Computed values

Compound & Symmetry & System & Theory & Remark & Result \\
\hline
ferroelectric LiTaO3 & R3c & W on Li's site, with the pure elements as reservoirs & HSE06 & a hybrid suits this metal reservoir poorly; not checked against measurements & formation energy in the +4 charge state with the Fermi level at the valence band maximum -10.40 eV; formation energy in the +3 charge state with the Fermi level at the valence band maximum -6.88 eV; formation energy in the +2 charge state with the Fermi level at the valence band maximum -3.07 eV; formation energy in the +1 charge state with the Fermi level at the valence band maximum 1.30 eV; formation energy in the -1 charge state with the Fermi level at the valence band maximum 10.34 eV \\
rutile titania & - & Pd_Ti, best-case growth conditions for incorporation, μ_Pd = -0.08 eV and μ_Ti = -7.76 eV with the elemental standard states as zero & r2SCAN with HSE06 band edges & not checked against measurements & formation energy in the 0 charge state with the Fermi level at the valence band maximum 1.08 eV; formation energy in the -1 charge state with the Fermi level at the valence band maximum 3.09 eV; formation energy in the -2 charge state with the Fermi level at the valence band maximum 5.30 eV; defect formation energy E^f for a mid-gap Fermi level 1.08 eV \\
β-Ga2O3 & C2/m & Gd on Ga's site, on the 4i site with 6 O neighbours at a mean 2.00 Å, in the growth that favours it most, with chemical potentials relative to the elements of -4.84 eV for Gd and -0.17 eV for Ga & r2SCAN with HSE06 band edges & the guest's 4f shell is frozen; not checked against measurements & formation energy in the 0 charge state with the Fermi level at the valence band maximum 1.74 eV; defect formation energy E^f for a mid-gap Fermi level 1.74 eV \\
cristobalite-like germanium(IV) selenide & I4̄2d, no. 122 & Oᵢ, best-case growth conditions for incorporation, μ_O = -2.4 eV with the elemental standard state as zero & r2SCAN+rVV10 with HSE06 band edges & a lower state may be missing; the defect may not keep this charge in a larger cell; not checked against measurements & formation energy in the +3 charge state with the Fermi level at the valence band maximum 1.64 eV \\
zinc-blende GeSi & - & Hf_Ge, best-case growth conditions for incorporation, μ_Hf = -1.72 eV and μ_Ge = 0 eV with the elemental standard states as zero & r2SCAN with HSE06 band edges & not checked against measurements & formation energy in the 0 charge state with the Fermi level at the valence band maximum 4.20 eV; formation energy in the -1 charge state with the Fermi level at the valence band maximum 5.60 eV; formation energy in the -2 charge state with the Fermi level at the valence band maximum 6.93 eV; defect formation energy E^f for a mid-gap Fermi level 4.20 eV \\
hexagonal lanthanum(III) oxide & P3̄m1, no. 164 & S_O, site 1a (6 La, 6 O neighbours, ⟨d⟩ = 2.94 Å), growth regime that favours it most, Δμ(S) = -5.01 eV, Δμ(O) = -6.12 eV & r2SCAN with HSE06 band edges & not checked against measurements & formation energy in the 0 charge state with the Fermi level at the valence band maximum 1.10 eV; defect formation energy E^f for a mid-gap Fermi level 1.10 eV \\
ZrO2 & P42/nmc & Zn on Zr's site, in the growth that favours it most, with chemical potentials relative to the elements of -2.18 eV for Zn and -8.96 eV for Zr & r2SCAN with HSE06 band edges & not checked against measurements & formation energy in the +3 charge state with the Fermi level at the valence band maximum 0.29 eV; formation energy in the +2 charge state with the Fermi level at the valence band maximum 1.28 eV; formation energy in the +1 charge state with the Fermi level at the valence band maximum 2.26 eV; formation energy in the 0 charge state with the Fermi level at the valence band maximum 3.15 eV; formation energy in the -1 charge state with the Fermi level at the valence band maximum 5.08 eV; formation energy in the -2 charge state with the Fermi level at the valence band maximum 6.15 eV \\
2H-WSe2 & P63/mmc & Cr on W's site, in the growth that favours it most, with chemical potentials relative to the elements of -2.11 eV for Cr and -1.83 eV for W & r2SCAN+rVV10 with HSE06 band edges & not checked against measurements & formation energy in the -1 charge state with the Fermi level at the valence band maximum 1.99 eV; formation energy in the -2 charge state with the Fermi level at the valence band maximum 3.60 eV \\
2H-molybdenum(IV) sulfide & - & Fe_Mo, best-case growth conditions for incorporation, μ_Fe = -0.44 eV and μ_Mo = -1.72 eV with the elemental standard states as zero & r2SCAN+rVV10 with HSE06 band edges & not checked against measurements & formation energy in the +1 charge state with the Fermi level at the valence band maximum 2.06 eV; formation energy in the 0 charge state with the Fermi level at the valence band maximum 2.27 eV; formation energy in the -1 charge state with the Fermi level at the valence band maximum 3.00 eV; formation energy in the -2 charge state with the Fermi level at the valence band maximum 4.24 eV; defect formation energy E^f for a mid-gap Fermi level 2.26 eV \\
rutile SnO2 & P42/mnm & Y on Sn's site, with chemical potentials relative to the elements of 0 eV for Y and 0 eV for Sn & r2SCAN with HSE06 band edges + a polaron self-interaction correction & not checked against measurements & formation energy in the 0 charge state with the Fermi level at the valence band maximum -2.16 eV \\
YAG (yttrium aluminum garnet) & - & Zn_Y, best-case growth conditions for incorporation, μ_Zn = -2.19 eV and μ_Y = -8.05 eV with the elemental standard states as zero & r2SCAN with HSE06 band edges & not checked against measurements & formation energy in the -1 charge state with the Fermi level at the valence band maximum 4.40 eV; formation energy in the -2 charge state with the Fermi level at the valence band maximum 11.19 eV; defect formation energy E^f for a mid-gap Fermi level 1.28 eV \\
Ge₄Se₃S & P1̄, no. 2 & B_S, ordered alloy, at the chemical-potential limit that minimizes the defect formation energy, μ_B = -0.38 eV and μ_S = -0.6 eV referenced to the elements & r2SCAN+rVV10 with HSE06 band edges & not checked against measurements & formation energy in the +1 charge state with the Fermi level at the valence band maximum 3.34 eV; formation energy in the 0 charge state with the Fermi level at the valence band maximum 3.78 eV; formation energy in the -1 charge state with the Fermi level at the valence band maximum 3.86 eV; formation energy in the -2 charge state with the Fermi level at the valence band maximum 4.56 eV; formation energy in the -3 charge state with the Fermi level at the valence band maximum 5.53 eV; defect formation energy E^f for a mid-gap Fermi level 3.11 eV \\
Al7BN8 & Cm & interstitial Zn, an ordered alloy, in the growth that favours it most, with chemical potentials relative to the elements of 0 eV for Zn & r2SCAN with HSE06 band edges & a lower state may be missing; not checked against measurements & formation energy in the +2 charge state with the Fermi level at the valence band maximum -1.64 eV; formation energy in the 0 charge state with the Fermi level at the valence band maximum 4.63 eV; defect formation energy E^f for a mid-gap Fermi level 3.44 eV \\
alpha-aluminium oxide & - & Sr_Al, best-case growth conditions for incorporation, μ_Sr = -5.92 eV and μ_Al = -6.62 eV with the elemental standard states as zero & r2SCAN with HSE06 band edges & not converged with the cell's size; not checked against measurements & formation energy in the -1 charge state with the Fermi level at the valence band maximum 8.02 eV; defect formation energy E^f for a mid-gap Fermi level 3.97 eV \\
alpha-AlF3 & R-3c & Ga on Al's site, in the growth that favours it most, with chemical potentials relative to the elements of 0 eV for Ga and -3.87 eV for Al & r2SCAN with HSE06 band edges & an unsure finite-size correction; not checked against measurements & formation energy in the -2 charge state with the Fermi level at the valence band maximum 19.27 eV \\
bromellite (beryllia) & - & Clᵢ, best-case growth conditions for incorporation, μ_Cl = -1.2 eV with the elemental standard state as zero & r2SCAN with HSE06 band edges & a lower state may be missing; an unsure finite-size correction; not checked against measurements & formation energy in the +3 charge state with the Fermi level at the valence band maximum 6.38 eV; formation energy in the +2 charge state with the Fermi level at the valence band maximum 6.20 eV \\
diamond cubic Si & Fd-3m & C on Si's site, in the growth that favours it most, with chemical potentials relative to the elements of -0.59 eV for C and 0 eV for Si & r2SCAN with HSE06 band edges & not checked against measurements & formation energy in the 0 charge state with the Fermi level at the valence band maximum 2.18 eV; defect formation energy E^f for a mid-gap Fermi level 2.18 eV \\
Dy2O3 & Ia-3 & Mg on Dy's site, on the 8a site with 6 O neighbours at a mean 2.28 Å, in the growth that favours it most, with chemical potentials relative to the elements of -4.85 eV for Mg and -7.83 eV for Dy & r2SCAN with HSE06 band edges & the guest's 4f shell is frozen; not checked against measurements & formation energy in the +1 charge state with the Fermi level at the valence band maximum 1.78 eV; formation energy in the -1 charge state with the Fermi level at the valence band maximum 3.46 eV; defect formation energy E^f for a mid-gap Fermi level 0.73 eV \\
tetragonal barium titanium oxide & P4mm, no. 99 & Ru_Ti, best-case growth conditions for incorporation, μ_Ru = -1.98 eV and μ_Ti = -8.73 eV with the elemental standard states as zero & r2SCAN with HSE06 band edges & the perfect host is probably unstable at 0 K; not checked against measurements & formation energy in the -2 charge state with the Fermi level at the valence band maximum 4.72 eV; defect formation energy E^f for a mid-gap Fermi level -0.32 eV \\
lead zirconate titanate 50/50 & R3m, no. 160 & Alᵢ, best-case growth conditions for incorporation, μ_Al = -4.53 eV with the elemental standard state as zero & r2SCAN with HSE06 band edges & a lower state may be missing; not checked against measurements & formation energy in the +3 charge state with the Fermi level at the valence band maximum -3.82 eV; defect formation energy E^f for a mid-gap Fermi level 2.00 eV \\
β-Si3N4 & P63/m & interstitial Pd, in the growth that favours it most, with chemical potentials relative to the elements of -0.28 eV for Pd & r2SCAN with HSE06 band edges & a lower state may be missing; not checked against measurements & formation energy in the +2 charge state with the Fermi level at the valence band maximum 0.65 eV; formation energy in the +1 charge state with the Fermi level at the valence band maximum 1.33 eV; formation energy in the 0 charge state with the Fermi level at the valence band maximum 3.13 eV; formation energy in the -1 charge state with the Fermi level at the valence band maximum 8.35 eV; formation energy in the -2 charge state with the Fermi level at the valence band maximum 13.30 eV; defect formation energy E^f for a mid-gap Fermi level 3.13 eV \\
indium(III) antimonide-I & - & Siᵢ, best-case growth conditions for incorporation, μ_Si = 0 eV with the elemental standard state as zero & r2SCAN+rVV10 with HSE06 band edges + a hydrogenic model with r2SCAN's band mass & an unsure finite-size correction; a lower state may be missing; not checked against measurements & formation energy in the +1 charge state with the Fermi level at the valence band maximum 2.26 eV; formation energy in the 0 charge state with the Fermi level at the valence band maximum 2.62 eV \\
h-boron nitride & - & W_B, atoms exchanged with reservoirs of the pure elements & HSE06 & a hybrid suits this metal reservoir poorly; not checked against measurements & formation energy in the -2 charge state with the Fermi level at the valence band maximum 17.36 eV \\
ferroelectric orthorhombic hafnium dioxide & - & B_O, site 4a (3 Hf, 1 O neighbours, ⟨d⟩ = 2.21 Å), growth regime that favours it most, Δμ(B) = -1.57 eV, Δμ(O) = -5.64 eV & r2SCAN with HSE06 band edges & an unsure finite-size correction; not checked against measurements & formation energy in the +5 charge state with the Fermi level at the valence band maximum -12.87 eV; defect formation energy E^f for a mid-gap Fermi level 2.34 eV \\